MgNbCo2 (#225); SevenNet-0 (machine-learned potential); energy of formation -0.09 eV/atom
Nb3B2 (#127), substitutional In on the Nb site (InNb) (6-fold site), site fraction 1/18; GGA-PBEsol; substitution energy 4.06 eV
ordered PbSe0.75Te0.25 (#11); GGA-PBEsol; energy of formation -0.48 eV/atom
TiNb2Al2 (#127); GGA-PBEsol; density of states within about 0.4 eV of the Fermi level 0.773 states/eV per atom
LaAlNb2O8 (#3); HSE; density 5.537 g/cm³; mean distance to the nearest neighbour 1.926 Å; lattice constant a 4.943 Å; lattice constant b 5.667 Å; lattice constant c 5.140 Å; β of the conventional cell 92.41 °
MoRh2Co (#139), neutral Rh vacancy (VRh), 32 atoms per supercell; BEEF-vdW; density of states within about 0.4 eV of the Fermi level 1.032 states/eV per atom; spin polarisation near the Fermi level -24.51 %; net spin moment of the cell 12.97 μB; largest spin moment on one atom 1.455 μB
ordered ZrSe0.5S0.5 (#7); SevenNet-0+D3(BJ) (machine-learned potential); energy of formation -1.44 eV/atom
(010) K2PbSeTe surface (#11), 11.3 Å thick film; PBEsol+D3; electron affinity 2.58 eV
(110) Fe4CoPt2Ni surface (#99), 5.7 Å thick film; GGA-PBEsol; surface energy 2.55 J/m2
HfTi3Pd2 (P4mm), (110) surface, 4.4 Å film; r²SCAN; density of states within about 0.2 eV of the Fermi level 1.235 states/eV per atom
gallium orthovanadate (GaVO4) (#63), (110) slab, 9.2 Å thick film; GGA-PBEsol; electron affinity 3.80 eV
Ge3Sn2SiN8 (Pm); r²SCAN; lattice constant a 8.159 Å; lattice constant b 3.163 Å; lattice constant c 8.187 Å
SnHgS2 (P-1), (100) surface, 11.2 Å film; HISS; density of states within about 0.2 eV of the Fermi level 0.226 states/eV per atom
D019 Ni3In, substitutional Cu on the Ni site (CuNi), site fraction 1/18; HSE; density of states within about 0.4 eV of the Fermi level 0.330 states/eV per atom; spin polarisation near the Fermi level -23.84 %; largest spin moment on one atom 0.740 μB
Zr2CuZn6 (#164); GGA-PBEsol (remark: without LO-TO splitting); top optical phonon 272 cm-1
(11-20) Sc2SbS surface (#160), 7.4 Å thick film; mBEEF; work function 3.99 eV
TiNbGe (#189); r²SCAN; energy of formation -0.63 eV/atom
HfTa4VC4 (#166), neutral vanadium on the Hf site, 40 atoms per supercell; GGA-PBEsol; density of states within about 0.4 eV of the Fermi level 0.375 states/eV per atom
(001) Sc5Rh6Ga surface (#71), 6.7 Å thick film; HSE; density of states within about 0.2 eV of the Fermi level 0.450 states/eV per atom
La3Zn2Ga (P4/mmm), Li substituting for Zn, 1 in 8; GGA-PBEsol; density of states within about 0.4 eV of the Fermi level 0.906 states/eV per atom
(100) Mg2Ga2Al3 surface (#12), 14.2 Å thick film; GGA-PBEsol; density of states within about 0.2 eV of the Fermi level 0.373 states/eV per atom
ordered In0.25Al0.75As0.25Sb0.75 (#6); HSE; computed widest gap near the Fermi level 0.867 eV; computed gap between filled and empty levels 0.867 eV
SrMgZn2F8 (#65); r2SCAN+D3(BJ); hole mass (harmonic mean over directions) 4.788 m_e
TiCr2Te5S (#8); HISS; computed band gap 0.00 eV